gallium at a Σ = 17 (410)[001] symmetrical tilt boundary in an fcc copper bicrystal, most favorable segregation site, 1 solute per 0.79 nm² by r²SCAN → smallest Ga-Cu spacing around the Ga solute 2.32 Å, q_Bader of the Ga solute 0.24 e, Ga solute Voronoi volume 12.4 Å^3